Calculated properties

Calculations on Au substituting for In in Ag9ZnIn2 in P4/mmm (1 in 4) with r²SCAN yield a cell length a of 4.116 angstrom, a lattice constant c of 12.44 angstrom, an average distance from the impurity site to the 12 nearest atoms of 2.928 angstrom and a lattice volume change on a per-atom basis of -0.944 %.
With GGA-PBEsol, we obtain for Cu2GeTe3 (copper germanium telluride) in Cm, no. 8 an incompressibility of 58 GPa.
With GGA-PBEsol, we obtain for Al-site In (In_Al) in yttrium scandium aluminum oxide YSc2AlO6 in R3, no. 146 (site fraction 1/4) a ΔE_sub of 3.46 eV.
With HSE, we obtain for the (110) surface of intermetallic Fe5Pt4Pd in P2/m, no. 10 (slab thickness = 6.9 Å) a net spin moment of 1.87 Bohr magnetons per atom.
With r2SCAN-L, we obtain for SSe2TeZn4 in I-42m, no. 121 a hole eff. mass (directional harmonic avg.) of 0.329 m₀ and a ΔE_mix vs. I-42m Zn4Se3Te and I-42m Zn4S3Te of -0.093 meV atom⁻¹.
Calculations on the (110) surface of intermetallic Ga8Sn in I4/mmm, no. 139 (slab thickness = 18.4 Å) with r²SCAN yield an average distance from each atom to its closest neighbor of 2.808 angstrom, a distance between the top and bottom atomic planes of the slab of 16.36 angstrom and a closest atom–atom distance of 2.715 angstrom.
With rVV10, we obtain for the zirconium titanium sulfide Zr2TiS6 in C2/m, no. 12 a hole eff. mass (directional harmonic avg.) of 0.647 m₀, an isotropic shear modulus μ (Hill approximation) of 24.81 GPa, a Hill-averaged Young's modulus of 61.69 GPa and a Poisson's ratio ν_H in the Hill approximation of 0.243.
With MACE-MPA-0 (machine-learned potential), we obtain for the (10-11) surface of intermetallic Ca4Ga2Al in R-3m, no. 166 (slab thickness = 4.4 Å) a surface formation energy of 0.56 J/m².
With HSE, we obtain for Zn-site In (In_Zn) (site 1 of 5) in HgS3Te3Zn5 in P3m1, no. 156 (site fraction 1/15) (remark: doubtful: the moment doesn't fit the electron count, so bands are partly filled on this k-mesh) a computed gap between the highest occupied and lowest unoccupied levels of 0.000 eV, a net spin magnetization integrated over the cell of 0.501 μB and a largest on-site spin moment of 0.248 μB.
Calculations on a neutral Ca vacancy (14-fold site) in Ca9Sn3O2 in P-3m1 (28-atom cell) with r²SCAN yield a net spin magnetization integrated over the cell of 2 μB and a largest on-site spin moment of 0.042 μB.
Calculations on the zirconium titanium antimonide ZrTi6Sb6 in P6/mmm, no. 191 with BEEF-vdW yield an electronic density of states near the Fermi level (within about 0.4 eV) of 0.634 states/eV per atom.
Calculations on Al-site Sn (Sn_Al) (8-fold site) in intermetallic Ca3Ag2Al9 in C2/m, no. 12 (site fraction 1/18) with HSE yield a ΔE_sub of 0.05 eV.
With PET-OMat-S (machine-learned potential), we obtain for Sr substituting for Mo in A15 Mo3Ge in Pm-3n (1 in 24) a ΔE_sub of 4.49 eV.
Calculations on O-site S (S_O) (2-fold site) in indium titanium oxide In2Ti2O7 in C2/m, no. 12 (site fraction 1/21) with r²SCAN yield a cell length a of 6.760 angstrom, a unit-cell edge length b of 9.050 angstrom, a lattice constant c of 5.217 angstrom, an average distance from the impurity site to the 2 nearest atoms of 2.389 angstrom and a lattice volume change on a per-atom basis of 2.675 %.
Calculations on the (100) surface of ScNi2B2C (scandium nickel borocarbide) in I4/mmm, no. 139 (slab thickness = 10.0 Å) with GGA-PBEsol yield a computed bandgap energy of 0.00 eV. When bulk ScNi2B2C (I4/mmm) is measured, the band gap is 0 eV (a metal, no gap).
With r²SCAN, we obtain for a neutral Ta monovacancy (V_Ta) in zirconium tantalum silicide Zr3TaSi2 in Fmm2, no. 42 (36-atom supercell) a mean radial displacement of the defect's first coordination shell (positive outward) of 0.021 angstrom and a maximum host-atom displacement of 0.087 angstrom.
Calculations on Te substituting for Se (site 3 of 3) in Ge2SSe3 in Cm (16.7% Te) with DD-RSH-CAM+SOC yield a computed largest E_g near the Fermi energy of 2.228 eV and a computed gap between the highest occupied and lowest unoccupied levels of 2.228 eV.
Calculations on the gold silver tin antimonide Au7AgSn2Sb2 in C2/m, no. 12 with r²SCAN yield an electronic density of states near the Fermi level (within about 0.4 eV) of 0.375 states/eV per atom.
With GGA-PBEsol, we obtain for Zn substituting for Zr in Zr3O in P6322 (1 in 18) a ΔE_sub of 0.99 eV.
With HSE, we obtain for the (110) surface of yttrium copper oxide Y3CuO6 in P-1, no. 2 (slab thickness = 5.8 Å) an electron affinity χ of 4.08 eV.
Calculations on Si substituting for In in CsCl-type RhIn in Pm-3m (3.7% Si) with r²SCAN yield a cell length a of 3.196 angstrom, an average distance from the impurity site to the 8 nearest atoms of 2.586 angstrom and a lattice volume change on a per-atom basis of -0.718 %.
Calculations on the lanthanum yttrium bismuth antimonide La3YBi2Sb2 in Cmmm, no. 65 with BLYP (remark: doubtful: it includes the strain energy of another functional's geometry) yield a ΔE_mix vs. Cmmm La3YSb4 and Cmmm La3YBi4 of 6.244 meV atom⁻¹.
With optB88-vdW, we obtain for the tungsten titanium carbide WTiC2 in Pmm2, no. 25 an electronic density of states near the Fermi level (within about 0.4 eV) of 0.758 states/eV per atom.
With HSE06+D3(BJ), we obtain for a sheet of In3Ga3STe5 in Cm (2 layers) (remark: doubtful) an electron affinity χ of 3.79 eV.
Calculations on intermetallic W2Ru4IrPt in Amm2, no. 38 with GGA-PBEsol yield an electronic density of states near the Fermi level (within about 0.4 eV) of 0.568 states/eV per atom, an isotropic shear modulus μ (Hill approximation) of 208.1 GPa, a Hill-averaged Young's modulus of 520.9 GPa, a highest Γ-point phonon frequency of the simulation cell of 249.8 cm⁻¹, a ΔE_mix vs. Cmcm WRu2Ir and Cmcm WRu2Pt of -2.885 meV atom⁻¹ and a Poisson's ratio ν_H in the Hill approximation of 0.252.
Calculations on a neutral Se monovacancy (V_Se) (next to 2 Te) in BaSeTe in Imm2, no. 44 (36-site supercell, all Δμ = 0 relative to the elemental phases) with GGA-PBEsol (remark: doubtful: it relaxed to a cell whose proportions differ from the given one's by over 8%) yield an E_form of 1.35 eV.
Calculations on the (110) surface of HfTi4C2N3 in I4mm (4.3 Å film) with GGA-PBEsol yield a WF of 2.93 eV.
Calculations on the (11-20) surface of LaAg2Zn in R-3m (6.9 Å film) with r²SCAN yield an average distance from each atom to its closest neighbor of 2.806 angstrom, a distance between the top and bottom atomic planes of the slab of 4.614 angstrom and a closest atom–atom distance of 2.673 angstrom.
With PET-OMAD-S (machine-learned potential), we obtain for InSbTe4 in C2/m, no. 12 a ΔE_f of -0.13 eV per atom.
With r2SCAN+rVV10, we obtain for SrLaTeSe in R3m a ΔE_f of -2.08 eV per atom.
With mBEEF, we obtain for Ta-site Ti (Ti_Ta) (site 1 of 3) in intermetallic Ta5Al3 in Cmmm, no. 65 (site fraction 1/20) an electronic density of states near the Fermi level (within about 0.4 eV) of 0.633 states/eV per atom.
With DFT-LDA, we obtain for the (100) surface of zirconium gallium selenide ZrGaSe in P4/nmm, no. 129 (slab thickness = 3.7 Å) (remark: doubtful: it includes the strain energy of another functional's geometry) a surface formation energy of 0.99 J/m².